Simulation summary

Q: What does PBEsol give for the band of the rock of CH3 bonded to Si (mixed with the motion of the slab's own bonds; the higher in wavenumber of 2 such; 10 modes per cell) on amorphous SiO2 with 4.1 Si-CH3 per nm² (1.5 nm² cell) (remark: not checked against measurements; one small patch, and a learned potential made the glass; less sure, as it couples to atoms that were held; rough, from few k-points)?
A: The IR intensity per cell summed over both in-plane directions is 1100 km/mol.

Task: estimate the LAK on r2SCAN geometries result for an O atom (bonded to 3 In and 1 Zn; 3.43 Å from the defect) at an O vacancy holding one H (charge +1; as H on metal; the missing O was bonded to 1 In and 2 Ga; nearest metals Ga at 1.7 Å, Ga at 2.2 Å, In at 2.3 Å, In at 3.0 Å and Zn at 3.4 Å) in amorphous 2:1:1 indium-gallium-zinc oxide (remark: such values missed their lab check; a learned potential made the glass).
Answer: nuclear quadrupole coupling constant C_Q of ¹⁷O 2.01 MHz

Q: What does RPBE//r2SCAN+rVV10 give for the etch step (*C)3CH + Br(g) → (*C)3C• + HBr(g) (Br• taking H) on diamond(111), with one H on each top C atom (0.88 nm² cell) (remark: not checked against measurements; the gas has taken charge in one state, which semilocal DFT tends to put too low; without the halogen atom's spin-orbit coupling)?
A: The adsorption energy of the unreacted molecule (negative = exothermic) is -0.80 eV.

Q: What does r2SCAN+rVV10 on rescaled r2SCAN geometries give for one Cl atom captured by the Ti monovacancy in cubic TiRu (Pm-3m, #221) (Cl next to 8 Ru and 5 Ti) (remark: not checked against measurements)?
A: The interstitial Cl–vacancy binding energy without zero-point correction (positive = attractive) is 4.44 eV and the Eb(Cl–vacancy) for interstitial Cl (positive = bound, incl. r²SCAN ZPE) is 4.48 eV.

Q: What does optB88-vdW//rev-vdW-DF2 give for the reaction SiH* → H* + Si* on Si-terminated Mo3Si(110) precovered with 14.8 Si per nm² (1.35 nm² cell) (remark: the same calculation in rev-vdW-DF2 missed its lab check on clean surfaces' barriers; the surface itself rearranges; the layer has a lower arrangement that the search missed)?
A: The reverse Ea relative to isolated adsorbed products is 1.08 eV.

Task: estimate the transition-state theory on HSE06-D3(BJ)//r2SCAN+rVV10 result for the reaction O-La(C5H5)2* + H2O → O-La(C5H5)(OH)* + CpH (co-reactant's ligand exchange; following O-H* + LaCp3 → O-La(C5H5)2* + CpH; the grafted La is bonded to one O and two OH of the surface) on hexagonal La2O3(0001) hydroxylated to 10.0 OH/nm² (1.20 nm² cell) (remark: r2SCAN+rVV10 missed its lab check on barriers; the barrier may be largely the molecule's release from another site; the products lie above the transition state; the reference surface relaxed to a lower form; the surface rearranged as it relaxed).
Answer: log10 of the gas-surface reaction rate in s⁻¹ per free site at a reactant gas pressure of 1 Torr and 200 °C 2.6, log10 of the gas-surface reaction rate in s⁻¹ per free site at a reactant gas pressure of 1 Torr and 300 °C 2.6, log10 of the gas-surface reaction rate in s⁻¹ per free site at a reactant gas pressure of 1 Torr and 400 °C 2.6, log10 of the rate coefficient in s⁻¹ for crossing the barrier out of the adsorbed state at 100 °C 2.2, log10 of the rate coefficient in s⁻¹ for crossing the barrier out of the adsorbed state at 200 °C 4.6 and log10 of the rate coefficient in s⁻¹ for crossing the barrier out of the adsorbed state at 300 °C 6.2

Task: estimate the optB88-vdW//rev-vdW-DF2 result for the reaction Al(N(CH3)2)2(CH3)* → Al(N(CH3)2)(CH3)* + N(CH3)2* on Al-terminated Al3Ti(110) precovered with 8.6 C per nm² (1.4 nm² cell) (remark: the same calculation in rev-vdW-DF2 missed its lab check on clean surfaces' barriers; the layer has a lower arrangement that the search missed; the surface itself rearranges; counts from the reactant's rearranged layer; may include a further rebuilding of the surface; any barrier to entering the layer is left out).
Answer: transition-state energy relative to the gas-phase reactant -4.15 eV

Q: What does TASK on r2SCAN geometries give for heavily Si-doped InAlP2 (P-4m2) with 3.12% substitution on the Al sublattice (3.4×10²⁰ cm⁻³) (ordered alloy, periodic array of neutral dopants, at the undoped r2SCAN lattice, no spin-orbit coupling) (remark: not checked against measurements; the band edge that is followed isn't the host's outermost in this method)?
A: The calculated energy gap of the pure host crystal is 2.574 eV.

Q: What does HSE06 give for a nearest-neighbor Ti_{Hf}–Mg_{Hf} pair in monoclinic HfO2 (charge -1, spin 1/2, about C1 symmetry, nucleus: Ti with 7 O at 1.78 to 2.40 Å, part of the defect, 4.2 Å from the atom with the most spin) (remark: transition-metal guests' couplings missed their lab check; this charge is never the stable one)?
A: The ⁴⁷Ti isotropic hyperfine coupling constant is -0.04 MHz and the A_dip(⁴⁷Ti) (A∥ = A_iso + 2A_dip) is -0.05 MHz.

Q: What does transition-state theory on r2SCAN+rVV10 with PBEsol's prefactor give for a single niobium atom on the (0001) face of zirconium (remark: this method missed its lab check on barriers; probably depends on the cell's size; the slab's magnetism may be an artefact; the prefactor is assumed, and may be tenfold off)?
A: The adatom-surface atom exchange rate per path at 25 °C is 0.0049 s⁻¹, the adatom-surface atom exchange rate per path at 100 °C is 3.8 s⁻¹, the adatom-surface atom exchange rate per path at 250 °C is 7500 s⁻¹ and the adatom-surface atom exchange rate per path at 400 °C is 500000 s⁻¹.

Q: What does B3LYP-D4/C-PCM give for the intermediate in the aqueous oxidation of the Si-Si bond of SiF3-Si(OH)3 (a cluster model of silicon) by peracetic acid (3 further explicit waters, etchant at 1 mol/L, multistep oxidation; at this point: adduct)?
A: The Si–Si distance to the leaving group is 2.367 Å, the internuclear separation R(Si–O) of the new bond is 1.809 Å and the angle between the newly formed bond and the leaving-group bond is 84 degrees.

Task: estimate the r2SCAN+rVV10 result for monoclinic HfO2 (P21/c) alloyed with Ga and V at 9.38% and 9.38% of the metal sites, respectively (stress-free, one quasi-random Hf26Ga3V3O64 cell) (remark: not checked against measurements).
Answer: energy relative to the polar o-phase (Pca2_1) -39.6 meV per formula unit